Computed values

monoclinic Ti₃V₄Mo₂ (C2/m, No. 12) was studied in DFT (r2SCAN), where its N(EF) equals 1.08 per eV per atom.
YPd2Ga (R-3m) was studied in DFT (r2SCAN), where its N(EF) equals 0.49 per eV per atom.
Within DFT (r2SCAN), tetragonal ordered Ba₀.₂₅Ca₀.₇₅Mg (P4/mmm, No. 123) is found to have a N(EF) of 0.86 per eV per atom.
Within DFT (r2SCAN), tetragonal MnPd₄Zn₅ (P4/mmm, No. 123) is found to have a N(EF) of 0.35 per eV per atom.
orthorhombic Sc₈Co₂In (Imm2, No. 44) was studied in DFT (r2SCAN), where its N(EF) equals 0.53 per eV per atom.
Within DFT (r2SCAN), monoclinic YRuGa₂ (P2₁/m, No. 11) is found to have a N(EF) of 0.48 per eV per atom.
Within DFT (r2SCAN), orthorhombic Sc₂Zn₃Ga₃ (Pmmm, No. 47) is found to have a N(EF) of 0.38 per eV per atom.
Within r2SCAN+rVV10, tetragonal InSn₂Sb₃ (I4/mmm, No. 139) is found to have a N(EF) of 0.50 per eV per atom.
Within r2SCAN+rVV10, monoclinic Ag₃ThI₂Br₆ (C2/m, No. 12) is found to have a N(EF) of 0.59 per eV per atom.
Within DFT (r2SCAN), La5Sn2Ge2 (Cmce) is found to have a N(EF) of 0.34 per eV per atom.
orthorhombic ScMgInGa (Pmmm, No. 47) was studied in DFT (r2SCAN), where its N(EF) equals 0.30 per eV per atom.
Within DFT (r2SCAN), Y2Pd6B (R-3m) is found to have a N(EF) of 0.26 per eV per atom.